Calculated properties

| formula | symmetry | system | functional | remark | net unpaired spin inside the atomic Voronoi polyhedron [electrons] |
|---|---|---|---|---|---|
| diamond cubic Si | Fd-3m | Sb on Si's site next to Zn on Si's site, charge 0, spin 1/2, about Cs symmetry, nucleus: Si with 4 Si at 2.36 to 2.37 Å, 2.36 Å from the atom with the most spin, mean of 2 alike | PBEsol on HSE06 geometries | probably depends on the cell's size | 0.029 |
| 4H-carborundum | P6_3mc, #186 | vacancy-F pair (Vac_Si–F_i), 4H polytype, charge 0, spin 3/2, on the hexagonal site of Si, about Cs symmetry, nucleus: Si with 4 C at 1.84 to 1.89 Å, 1.84 Å from the atom with the most spin, mean of 5 alike | PBEsol on HSE06 geometries | a state with opposed spins is lower; not HSE06's ground state | 0.014 |
| HfO2 | Pca21 | interstitial O, charge +1, spin 1/2, about C1 symmetry, nucleus: O with 1 O at 1.32 Å and 2 Hf at 2.14 to 2.19 Å, part of the defect and with the most spin | r2SCAN on HSE06 geometries | this charge is never the stable one; the electron may be partly the host's own | 0.440 |
| β-trisilicon tetranitride | - | Sb-for-N substitution, charge -3, spin 1/2, on the N site with 3 Si at a mean 1.74 Å, about C1 symmetry, nucleus: Si with 4 N at 1.71 to 1.82 Å, 2.69 Å from the atom with the most spin | r2SCAN on HSE06 geometries | this charge is never the stable one | 0.056 |